TaPt2Ni (Pmmn), (100) surface, 4.4 Å film by BLYP => DOS near E_F (about ±0.2 eV) 0.960 states/eV per atom
2H-barium nickelate (P6₃/mmc, No. 194), Ti dopant on a Ni site, 1 in 6 by HISS => computed largest spacing between adjacent energy levels near the Fermi level 3.799 eV, computed occupied-unoccupied gap 3.799 eV
Sn₂HfSiO₆ (R3, No. 146), sheet, 3 layers by HSEsol (remark: doubtful) => electron affinity χ 2.21 eV
NaCl-type erbium monosulfide, (0 0 1) face, 10.9 Å film by MACE-MPA-0 (machine-learned potential) (remark: not the ground state) => surface energy σ 0.41 J m-2
SmRu₂Ge₂ (I4/mmm, No. 139), (1 0 0) face, 4.2 Å film by PET-OMat-S (machine-learned potential) => surface energy σ 1.65 J m-2
ordered In₀.₅Al₀.₅Bi (I-42d, No. 122), Sn dopant on an In site, 1 in 8 by DFT-HSE06 => computed occupied-unoccupied gap 0.000 eV
CuAlGe (F-43m, No. 216) by DFT-PBEsol => volume 15.8 Å³/atom
BaZn₂Al (R-3m, No. 166), (11-20) face, 6.6 Å film by GAM => DOS near E_F (about ±0.2 eV) 0.552 states/eV per atom
GaAl₃N₃As (P3m1, No. 156), neutral N vacancy (next to 1 Al and 3 Ga), 32-atom cell by DFT-HSE06 => DOS near E_F (about ±0.4 eV) 0.105 states/eV per atom
Ni₃PtS₄ (Fmmm, No. 69) by DFT-PBEsol => volume 16.0 Å³/atom
InCr₃VTe₈ (R3m, No. 160), neutral Te vacancy (next to 3 Cr), 26-atom cell, from the pure elements by MACE-MPA-0 (machine-learned potential) => E_f 1.72 eV
MgLa₂GeO₆ (R-3, No. 148), Cu dopant on a Ge site, 1 in 4 by DFT-HSE06 => computed largest spacing between adjacent energy levels near the Fermi level 3.541 eV, computed occupied-unoccupied gap 0.878 eV, net spin magnetization integrated over the cell 1 Bohr magnetons, max. atomic spin moment m_s 0.511 Bohr magnetons